Within DFT-HSE06, tetragonal MnAu5Cu in P4/mmm (remark: doubtful) is found to have a spin polarisation near the Fermi level of -4.50 %.